DFT results

HSE06 on r2SCAN geometries gives an O atom (bonded to 3 In and 1 Ga at 1.93 to 2.17 Å) in amorphous oxide of In and Ga in the atomic ratio 3:1 (melt-quench model no. 5, without defects) (remark: such values missed their lab check; a learned potential made the glass) a quadrupole coupling C_Q of ¹⁷O of -1.64 MHz.

PBEsol ΔSCF on r2SCAN+rVV10 geometries gives a Mo atom (bonded to O and 4 Cl, and to Rh of the surface) of intact adsorbed MoOCl4 on uncovered (111) face of rhodium (adsorbed at a surface density of 1.01 × 10¹⁴ per cm²) (remark: its lab check passed, but had no case like this; its calibration, in a metal, may not carry over; at best metastable, as a reacted form is lower; less sure for a transition metal in a compound) a core-level Mo 3d5/2 binding energy (from the Fermi level, calibrated to one measured line) of 229.04 eV.

HSE06 on r2SCAN geometries predicts that an In atom (bonded to 5 O; 3.66 Å from the defect) at interstitial H (charge -1; as a hydroxyl; nearest metals In at 2.5 Å, In at 2.7 Å, In at 2.7 Å, In at 2.7 Å and In at 2.8 Å) in amorphous oxide of In and Ga in the atomic ratio 2:1 (remark: such values missed their lab check, which had only other elements; a learned potential made the glass; metals trap two of the electrons, and in HSE06 such forms are almost never as stable as charge +1; includes a lasting rearrangement of the glass; the sign means little, as η is near 1) has a quadrupole coupling C_Q of ¹¹⁵In of -206 MHz.

DD-PBE0 on r2SCAN geometries predicts that one additional Ni atom in an H-free amorphous SiOC network with 9% C (q = -1, E$_{F}$ = E$_{g}$/2 above the VBM, average of the lowest-energy sites of all cells) (remark: not checked against measurements; the glass is a bond-switching model) has a solution energy (against a free Ni atom) of -0.33 eV.

DFT-r2SCAN gives Re diffusing along a symmetric Σ5 (210)[001] tilt boundary in BCC molybdenum (remark: this method missed its lab check) an energy of the substitutional Re above the most stable state of Re there of 0.00 eV and an energy of the Re interstitial or interstitialcy above the most stable state of Re there of 1.84 eV.

ωB97M-V/SMD//B3LYP-D4 with no outer waters predicts that aqueous [Mn(SO4)(H2O)5]⁺ (octahedral, quintet, ligand bound by 1 sulfuryl O; ligand, in any protonation state: sulfate) has an intrinsic atomic orbital charge on Mn of 1.73 e, an intrinsic atomic orbital charge on the SO4 ligand of -1.39 e, a mean intrinsic atomic orbital charge per water ligand of 0.13 e, an intrinsic atomic orbital charge on the most positive H of 0.460 e and a spin population on Mn of 3.86.

rev-vdW-DF2 gives RuCl₄* → RuCl₃* + Cl* on Ru(0001) precovered with 11.8 H/nm² (cell cross-section 1.02 nm^2) (remark: this method missed its lab check on clean surfaces' barriers) an activation barrier from the adsorbed reactant of 0.29 eV, an energy of the transition state relative to the gas-phase reactant of -3.72 eV and an energy of the transition state less that on the clean surface, both relative to the gas of 2.20 eV.

B3LYP-D4/C-PCM with no outer waters gives aqueous [NbO(C2H3O2)(OH)2(H2O)2] (distorted octahedral, singlet, ligand bound by 1 carboxyl O; ligand, in any protonation state: acetate) a bond length from Nb to the ligand's carboxyl O of 2.079 Å, a bond length from Nb to oxo of 1.733 Å, a bond length from Nb to hydroxide of 1.943 Å, a shortest bond length from Nb to water of 2.228 Å and a longest bond length from Nb to water of 2.451 Å.